formula; space group; case; method; remark; ΔEf(q = 0) with the Fermi energy at the VBM [eV]
Ca2ZrO4; Pbam; Pm on Ca's site, in the growth that favours it most; r²SCAN with HSE06 band edges; further charges may be stable; 0.58